Computed values

At the DFT (LDA) level, the (100) surface of Pb2SeTe in I41/amd (6.3 Å film) shows an ionisation energy of 4.70 eV.
According to mTASK, a (11-20) film of ScInS2 (about 7 Å thick (on the ordered crystal's own axes)) has an ionisation energy of 4.99 eV.
According to rMS-RPBEl, the (10-10) surface of PbSnSSe in R-3m (3.6 Å film) has an ionisation energy of 4.53 eV.
At the r2SCAN+SOC level, the H1 K1 Pd1 (100) surface in Cmcm (10.9 Å thick film) shows an ionisation energy of 3.06 eV.
According to DFT-HSE06, the Ni1 Ru1 Si2 Ta2 (112̄0) surface in R3m (4.1 Å thick film) has an ionisation energy of 4.36 eV.
According to mBEEF, the (110) surface of RbAuC2 in P4/mmm (12.6 Å film) has an ionisation energy of 5.04 eV.
According to DFT-r2SCAN, the Ac1 H1 O2 (100) surface in P2₁/m (8.7 Å thick film) has an ionisation energy of 4.62 eV.
According to DFT-PBEsol, a (001)-cut slab of S2 Zr1 (film thickness ~13 Å) has an ionisation energy of 5.82 eV.
At the DFT-r2SCAN level, the Be1 Cu2 I4 (101) surface in I4̄2m (10.5 Å thick film) shows an ionisation energy of 5.43 eV.
At the DFT-HSE06 level, the Bi1 Ca2 F1 (110) surface in P2₁/c (10.6 Å thick film) shows an ionisation energy of 4.15 eV.
At the DFT-HSE06 level, the (010) surface of PbSnS2 in C2/m (8.2 Å film) (remark: doubtful: the cells may differ in a second way, such as a distortion that only some of them made, so their differences needn't come from the stated change) shows an ionisation energy of 4.83 eV.
At the DFT-r2SCAN level, a 2D sheet of ordered WS₁.₄Se₀.₆ (remark: doubtful) shows an ionisation energy of 5.64 eV.
At the DFT-PBEsol level, the Al2 S1 Si1 (110) surface in I4̄2d (3.9 Å thick film) shows an ionisation energy of 5.28 eV.
At the DFT-HSE06 level, the Hg3 S2 Se1 (112̄0) surface in P3m1 (6.3 Å thick film) shows an ionisation energy of 5.98 eV.
According to DFT-r2SCAN, the ordered CuTe₀.₅Se₁.₅ (010) surface in Cc (5.7 Å thick film) has an ionisation energy of 4.91 eV.
At the SOGGA level, the As3 Ge1 In1 Zn1 (010) surface in Cm (4.1 Å thick film) shows an ionisation energy of 5.05 eV.